Simulation summary

SrNiSn2 (Pnma)
functional: r²SCAN
absorption of a small sphere in water (400 to 700 nm): 21 μm²/μm³
absorption of a small sphere in water (700 to 1350 nm): 8.1 μm²/μm³

ZnIn2Bi (R3m)
functional: r2SCAN+rVV10
absorption of a small sphere in water (400 to 700 nm): 8.9 μm²/μm³
absorption of a small sphere in water (700 to 1350 nm): 2.7 μm²/μm³

Nb5Mo4Pd (P4/mmm)
functional: r²SCAN
absorption of a small sphere in water (400 to 700 nm): 11 μm²/μm³
absorption of a small sphere in water (700 to 1350 nm): 3.1 μm²/μm³

MgCoRh2C (P4/mmm)
functional: r²SCAN
absorption of a small sphere in water (400 to 700 nm): 16 μm²/μm³
absorption of a small sphere in water (700 to 1350 nm): 3.6 μm²/μm³